Calculated properties

monoclinic TiAlV₂C₄ (0 1 0) (#12), 4.4 Å film / r2SCAN (remark: doubtful: the cells may differ in a second way, such as a distortion that only some of them made, so their differences needn't come from the stated change) / specific surface energy: 3.29 J/m²
orthorhombic KAu₃Sn₃ (0 0 1) (#59), 9.3 Å film / optB86b-vdW (remark: doubtful: it includes the strain energy of another functional's geometry) / specific surface energy: 0.67 J/m²
monoclinic Rh₂Ga₅ (0 0 1) (#15), 10.7 Å film / BEEF-vdW (remark: doubtful: it includes the strain energy of another functional's geometry) / specific surface energy: 1.03 J/m²
tetragonal HfTi₂C₂N (1 1 0) (#107), 4.4 Å film / PBEsol / specific surface energy: 1.80 J/m²
trigonal NbWSi₂C₄ (112̄0) (#156), 6.3 Å film / PET-OMat-S (machine-learned potential) / specific surface energy: 1.85 J/m²
orthorhombic Hf₂CrN₃ (0 0 1) (#71), 4.6 Å film / PET-OMat-S (machine-learned potential) / specific surface energy: 2.57 J/m²
ZnReF6 (R-3), (11-20) surface, 12.9 Å film / PBEsol / specific surface energy: 0.66 J/m²
RuNi2Al3 (P4/mmm), (101) surface, 5.6 Å film / HSE06 (remark: doubtful: it includes the strain energy of another functional's geometry) / specific surface energy: 2.61 J/m²
monoclinic Ba₂Al (1 1 0) (#12), 8.8 Å film / PET-OMAD-S (machine-learned potential) (remark: doubtful: a label or description may not fit the structure that was computed) / specific surface energy: 0.25 J/m²
tetragonal Sr₂Cu₆As₅ (1 0 1) (#139), 8.2 Å film / rev-vdW-DF2 (remark: doubtful: it includes the strain energy of another functional's geometry) / specific surface energy: 0.76 J/m²
trigonal HfZrO (112̄0) (#156), 8.1 Å film / WC (remark: doubtful: it includes the strain energy of another functional's geometry) / specific surface energy: 2.20 J/m²
NbNi4P2 (P42/mnm), (001) surface, 8.8 Å film / LDA (remark: doubtful: it includes the strain energy of another functional's geometry) / specific surface energy: 2.49 J/m²
tetragonal Ni₆SnTe₂ (1 0 0) (#107), 3.7 Å film / HSE06 (remark: doubtful: it includes the strain energy of another functional's geometry) / specific surface energy: 1.21 J/m²
tetragonal ThP₂S₆ (1 0 1) (#84), 11.3 Å film / HISS (remark: doubtful: it includes the strain energy of another functional's geometry) / specific surface energy: 0.32 J/m²
Fe (Fm-3m), (111) surface, 5.9 Å film / PET-OMat-S (machine-learned potential) / specific surface energy: 2.53 J/m² [expt.: Fe (Im-3m): mean surface energy = 2 J/m²]
monoclinic Pd₂Ag₅ (0 0 1) (#15), 11.0 Å film / r2SCAN+SOC (remark: doubtful: it includes the strain energy of another functional's geometry) / specific surface energy: 1.32 J/m²